Calculated properties

Task: estimate the optB86b-vdW result for an α-In2Se3/α-In2Se3 bilayer (top layer fourfold side down, bottom layer fourfold side up) undergoing interlayer translation from AcBbA BcCaB to AcBbA CaAbC (ε_xx = ε_yy = -1%, atomic planes listed from the bottom, A/B/C for anions and a/b/c for cations) (remark: not checked against measurements; a layer's own planes slip at some shifts, so it may keep its form only by symmetry; sensitive to the choice of valence shells; a change to the β form may be easier than sliding).
Answer: sliding barrier 19.45 meV per unit cell and sliding barrier per area 1.399 meV/Å²

Task: estimate the LDA result for a bilayer of α-In2Se3-type In2S3 (fourfold side down) on α-In2Se3-type In2S3 (fourfold side up) sliding from AcBbA BaAcB to AcBbA CbBaC stacking (sites lettered from the bottom, anions in capitals) (remark: not checked against measurements; a layer's own planes slip at some shifts, so it may keep its form only by symmetry; a change to the β form may be easier than sliding).
Answer: sliding barrier (out of AcBbA CbBaC stacking) 20.86 meV per unit cell, sliding barrier per area (out of AcBbA CbBaC stacking) 1.647 meV/Å² and sliding barrier (out of AcBbA BaAcB stacking) 19.98 meV per unit cell

Task: estimate the LDA result for a bilayer of α-In2Se3-type Ga2Se3 (fourfold side down) on α-In2Se3-type Ga2Se3 (fourfold side up) sliding from AcBbA BaAcB to AcBbA CbBaC stacking (site order: bottom to top, uppercase = anion) (remark: not checked against measurements; a change to the β form may be easier than sliding).
Answer: sliding barrier (out of AcBbA CbBaC stacking) 18.15 meV per unit cell, sliding barrier per area (out of AcBbA CbBaC stacking) 1.501 meV/Å² and sliding barrier (out of AcBbA BaAcB stacking) 13.55 meV per unit cell